Within DFT-HSE06, the Si–vacancy complex (Si_Ga–v_In) in IGZO (P2/m) (compositionally ordered alloy) (remark: Si_Ga–v_In(+1) can rearrange into a lower defect; the host may rearrange around Si_Ga–v_In(+1); Si_Ga–v_In can rearrange into a lower defect) is found to have a net spin moment (charge +1) of 1 μB. Ti-vacancy-assisted migration of Ti-site Y in anatase titania (q=-5) was studied in DFT-HSE06 (remark: The guest and the vacancy have formal charges of one sign, so they may repel, and be kept together only by the definition; this method missed its lab check), where its migration barrier (along [0 1 0]) equals 2.30 eV. P replacing Se (P_Se) in Nb₂Se₉ (P-1) (Wyckoff position 2i (0.08, 0.84, 0.17), at the chemical potential limit that most favours the defect) was studied in r²SCAN+rVV10 with HSE06 band edges, where its formation energy with Fermi level at valence band top (charge +1) equals 0.86 eV, its formation energy with Fermi level at valence band top (charge 0) equals 1.01 eV and its formation energy with Fermi level at valence band top (charge -1) equals 1.84 eV. The (100) face of stannous tungstate (Pnna) (outermost layer 2 O, subsurface 2 O and W, from the bulk band edges) was studied in DFT-HSE06, where its ionization energy equals 6.24 eV.